Calculated properties

crystal  system  method  shortest Cl-Cu distance from the solute [Å]  Bader charge of the Cl solute [e]  Voronoi volume of the Cl solute [Å³]
fcc Cu Σ13 (320)[001] symmetric tilt grain boundary containing Cl  lowest-energy site, one solute atom per 0.69 nm²  r²SCAN  2.33  -0.61  14.2